{"compound": "gas-phase reaction Zr(OMe)4 → ZrH(OMe)3 + HCHO", "method": "ωB97M(2)//PBE0-D3(BJ)", "remark": "not checked against measurements; the saddle lies below the separated products", "ΔH‡ (298 K), one step [kJ mol⁻¹]": 230.6}
{"compound": "reaction MoH2Cp2(g) + 2 SiCl4(g) + 4 H2(g) → MoSi2(s) + 2 CpH(g) + 8 HCl(g)", "method": "ωB97M-V with measured sublimation enthalpies and rev-vdW-DF2's formation energy of the solid", "remark": "this method missed its lab check", "Δ_rH(298 K) [eV]": 4.31}
{"compound": "CrB-type CaSi", "space_group": "Cmcm", "system": "r2SCAN-optimized geometry with lattice parameters c < a < b", "method": "LAK", "ρ₀λ product along a (constant mean free path approximation) [×10⁻¹⁶ Ω m²]": 34.5, "resistivity–mean free path product for transport along b, constant-λ approximation [×10⁻¹⁶ Ω m²]": 61.9, "c-axis ρ₀λ figure of merit in the constant-mean-free-path approximation [×10⁻¹⁶ Ω m²]": 25.3, "ratio λ/⟨σ⟩ of mean free path to direction-averaged conductivity (constant λ) [×10⁻¹⁶ Ω m²]": 35.5}
{"compound": "gaseous Sn(NH2)", "system": "name: amidotin", "method": "r²SCAN-D4//ωB97X-D3(BJ)", "remark": "not checked against measurements", "vertical ionization potential [eV]": 6.72, "adiabatic ionization energy [eV]": 6.70, "vertical EA [eV]": 0.49, "electron affinity E(optimized neutral) − E(optimized anion) [eV]": 0.68, "anion vertical electron detachment energy (VEDE) [eV]": 0.87}
{"compound": "gas-phase dissociation WF5(OiPr) → WF4(OiPr) + F", "method": "B2GP-PLYP-D3(BJ)//ωB97X-D3(BJ)", "remark": "not checked against measurements", "energy required to break the bond at T = 0 K [eV]": 5.04}
{"compound": "hydroxylated anatase TiO2(001), with 4.7 terminal OH per nm², after replacing 3.1 OH per nm² by Br", "system": "reaction OH(surface) + 1/2 Br2(g) → Br(surface) + 1/2 O2(g) + 1/2 H2(g), 1.28 nm² cell", "method": "RPBE//r²SCAN+rVV10", "remark": "not checked against measurements", "average ΔE of reaction over the coverage range from zero to the present coverage [eV]": 1.93}
{"compound": "the gas-phase reaction BHMe2 → BMe2 + H", "method": "PBE0-D3(BJ)", "remark": "not checked against measurements", "bond dissociation enthalpy at 298 K [kJ mol⁻¹]": 414.7, "reaction entropy ΔS_r (298 K, 1 bar) [J/(mol K)]": 117}
{"compound": "clean Ge(100) surface in the p(2×2) buckled-dimer reconstruction", "system": "etch step CCl4(g) → CCl3 (on 1 Ge) + Cl (on 1 Ge) (CCl4 breaking its C-Cl bond), 1.28 nm² surface cell", "method": "transition-state theory on HSE06-D3(BJ)//r²SCAN+rVV10", "remark": "not checked against measurements", "log10 of the reaction rate per free site (s⁻¹) from the gas at 1 Torr and 25 °C": 3.8, "log10 of the reaction rate per free site (s⁻¹) from the gas at 1 Torr and 250 °C": 3.2, "log10 of the reaction rate per free site (s⁻¹) from the gas at 1 Torr and 600 °C": 3.1, "log10(k/s⁻¹) from the adsorbed state at 25 °C": 5.8, "log10(k/s⁻¹) from the adsorbed state at 250 °C": 8.9, "log10(k/s⁻¹) from the adsorbed state at 600 °C": 10.5}
{"compound": "amorphous Ga-Zn oxide (Ga:Zn = 1:1)", "system": "12 O atoms (those within 4 Å of the defect) at an O vacancy (charge 0; the missing O was bonded to 1 Ga and 3 Zn; nearest metals Zn at 1.5 Å, Ga at 1.7 Å, Zn at 1.8 Å, Zn at 2.5 Å and Ga at 3.3 Å)", "method": "r2SCAN", "remark": "not checked against measurements; a learned potential made the glass", "initial-state ⟨E_B(defect) − E_B(no defect)⟩ for the O 1s level of the same atoms [eV]": -0.09}
{"compound": "the reaction CHCC(C)CC* → CCCC* + CHC* on Ru(10-11)", "method": "optB88-vdW//rev-vdW-DF2", "remark": "the same calculation in rev-vdW-DF2 missed its lab check", "activation energy (E_a) relative to the adsorbed reactant state [eV]": 0.98}
{"compound": "c-Si", "system": "nitrogen–nitrogen complex (N_{i}–N_{Si}), ground-state structure at each charge state q", "method": "DD-r²SCAN", "defect relaxation volume for q = 0 [Å^3]": -19.9, "minimum dE_f/dε over defect orientations for biaxial tensile strain in the (001) plane, charge state 0 [meV/%]": -1, "maximum dE_f/dε over defect orientations for biaxial tensile strain in the (001) plane, charge state 0 [meV/%]": 234, "dE_f/dε for uniaxial stress ∥ [110] (ε > 0 in tension, q = 0, min. over orientations) [meV/%]": -29, "dE_f/dε for uniaxial stress ∥ [110] (ε > 0 in tension, q = 0, max. over orientations) [meV/%]": 136}
{"compound": "hydroxylated monoclinic ZrO2(001), with 7.5 bridging OH per nm²", "system": "reaction O-H* + MoO2Cl2 → O-MoO2Cl* + HCl (first ligand exchange), 1.07 nm² cell", "method": "HSE06-D3(BJ)//r²SCAN+rVV10", "remark": "not checked against measurements", "adsorption energy prior to reaction, negative for binding [eV]": -2.23, "energy change on going from the separated reactants to the separated products [eV]": -1.43, "reaction energy from separated reactants to adsorbed products, before desorption [eV]": -1.71, "E_des of the gaseous product [eV]": 0.28}
{"compound": "AlN(0001), with NH2 on three in four of the top Al atoms and NH3 on the rest, carrying the product of N-H* + MoOCl4 → N-MoOCl3* + HCl", "system": "H2 adsorbed, 1.00 nm² cell", "method": "r²SCAN+rVV10", "remark": "the polar slab has an unscreened field; the precursor's own reaction is doubtful; the reference surface relaxed to a lower form", "Δμ_z of the cell on adsorption, with z along the outward normal and positive meaning positive end outward [e Å]": 0.00, "zero-point correction to the adsorption energy, ΔE_ZPE [eV]": 0.05, "ΔS_ads (harmonic, 250 °C, 1 bar) [J/(mol K)]": -67}
{"compound": "the gas-phase reaction SiMe3(NMe2) → SiHMe3 + MeN=CH2", "method": "ωB97M(2)//PBE0-D3(BJ)", "remark": "not checked against measurements", "ΔH_298K for the reaction [kJ mol⁻¹]": 148.1}
{"compound": "gas-phase reaction GeH4 → GeH3 + H", "method": "PBE0-D3(BJ)", "bond dissociation enthalpy at 298 K [kJ mol⁻¹]": 341.4, "reaction entropy ΔS_r (298 K, 1 bar) [J/(mol K)]": 127}
{"compound": "amorphous indium-zinc oxide (1:5 In:Zn)", "system": "Zn atom (bonded to 4 O; 3.56 Å from the defect) at an O vacancy (charge +2; the missing O was bonded to 4 Zn; nearest metals Zn at 1.9 Å, Zn at 2.3 Å, Zn at 2.3 Å, Zn at 2.6 Å and Zn at 3.1 Å)", "method": "HSE06 on r²SCAN geometries", "remark": "such values missed their lab check; a learned potential made the glass", "QCC C_Q for Zn-67 [MHz]": -17.6}
{"compound": "hydroxyl-covered (0001) face of alpha-Al2O3 with 15.3 bridged OH groups/nm²", "system": "cell's unreacted O-H bonds (17, held in place) around the step O-H* + SiCl4 → O-SiCl3* + HCl, cell area 1.4 nm²", "method": "PBEsol Born charges", "remark": "not checked against measurements; the product may have lower forms; rough, from few k-points", "sum of the infrared intensities of their stretching vibrations after the step, for light polarized along the surface normal [km/mol]": 90}
{"compound": "amorphous In-Ga-Zn oxide (In:Ga:Zn = 3:1:2)", "system": "O atom (of those within 4 Å) whose 1s level changes most at an O vacancy (charge +2)", "method": "r²SCAN with a full core hole", "remark": "such values missed their lab check; a learned potential made the glass; some sites include a lasting rearrangement of the glass", "shift in the centre of gravity of the O K-edge absorption with respect to the same atom in the absence of the defect, mean across 16 sites [eV]": -0.02, "minimum signed shift among 16 sites of the O K-edge NEXAFS centroid from that of the same atom in the defect-free cell [eV]": -0.30, "shift in the center of gravity of the O K-edge absorption spectrum relative to the same atom in the defect-free structure, highest value among 16 sites [eV]": 0.34, "1σ width of the distribution of O K-edge absorption centroid shifts over 16 sites [eV]": 0.19}
{"compound": "amorphous mixed oxide of indium, gallium and zinc in the atomic proportions 2:2:1", "system": "O atom (bonded to 2 In and 1 Ga; to 3 In and 1 Ga without the defect; 3.53 Å from the defect) at interstitial H (charge +1; as a hydroxyl; nearest metals Ga at 2.4 Å, Zn at 2.5 Å, Ga at 2.5 Å, Ga at 2.8 Å and In at 2.9 Å)", "method": "HSE06 on r²SCAN geometries", "remark": "such values missed their lab check; a learned potential made the glass; includes a lasting rearrangement of the glass", "¹⁷O quadrupolar coupling constant C_Q [MHz]": 5.39}
{"compound": "bare W(110)", "system": "reaction C5HF6O2* + H2 → Hhfac + H* at a full inhibitor layer of hexafluoroacetylacetone (enol) (bound by Hhfac → C5HO2F6* + ½ H2; 2.0 per nm²), 1.48 nm² cell", "method": "RPBE//r²SCAN+rVV10", "remark": "r2SCAN+rVV10 missed its lab check on layers' densities and losses; the adsorbed molecule has a nearly broken bond", "activation barrier from the adsorbed state [eV]": 1.24}
{"compound": "cubic Au", "space_group": "Fm-3m", "system": "(111) cleavage through a layer of substitutional Sn on Au sites, Sn coverage 3.39 atoms nm⁻² or 1 per 4 primitive 1×1 cells, no net cell charge, cleavage through a 2.38 Å interlayer gap", "method": "r2SCAN", "remark": "not checked against measurements", "change in rigid work of separation per Sn atom relative to the pure crystal [eV]": -0.74, "maximum traction under rigid separation [GPa]": 9.70, "relative change in peak traction with respect to the pure crystal [%]": -24.9}
{"compound": "α-quartz SiO2(0001) with a geminal silanol density of 9.7 nm⁻²", "system": "etch step (*O)SiCl3 + HF(g) → *OH + SiCl3F(g) (HF breaking the last Si-O back bond; once the site has reacted with 1 HCl), 1.44 nm² surface cell", "method": "transition-state theory on rev-vdW-DF2//r²SCAN+rVV10", "remark": "r2SCAN+rVV10 missed its lab check on barriers; a higher saddle may lie on the way", "log10 of the reaction rate per free site in s⁻¹ from the gas phase at 1 Torr and 25 °C": -11.2, "log10 of the reaction rate per free site in s⁻¹ from the gas phase at 1 Torr and 250 °C": -5.5, "log10 of the reaction rate per free site in s⁻¹ from the gas phase at 1 Torr and 600 °C": -2.4, "log10(k/s⁻¹) for barrier crossing from the adsorbed state at 25 °C": -8.0, "log10(k/s⁻¹) for barrier crossing from the adsorbed state at 250 °C": 0.4, "log10(k/s⁻¹) for barrier crossing from the adsorbed state at 600 °C": 4.8}
{"compound": "the gas-phase ligand exchange Si(CH3)4 + Zn(C2H5)2 → Si(CH2CH3)(CH3)3 + Zn(C2H5)(CH3)", "method": "ωB97X-D3(BJ)", "entropy of the singlet transition state relative to the separated reactants at 298 K and 1 bar [J/(mol K)]": -188.4, "ZPE contribution to ΔH‡ relative to the separated reactants on the singlet surface [kJ mol⁻¹]": 5.6}
{"compound": "amorphous InGaZnO4 with a low mass density of 5.53 g cm⁻³", "system": "O atom (bonded to 2 In and 1 Zn; 2.24 Å from the defect) at interstitial H (charge -1; as a hydroxyl; nearest metals In at 2.5 Å, In at 2.7 Å, Zn at 2.7 Å, In at 2.7 Å and In at 2.9 Å)", "method": "HSE06 on r²SCAN geometries", "remark": "such values missed their lab check; a learned potential made the glass; metals trap two of the electrons, and in HSE06 such forms are almost never as stable as charge +1; includes a lasting rearrangement of the glass", "¹⁷O quadrupolar coupling constant C_Q [MHz]": 4.97}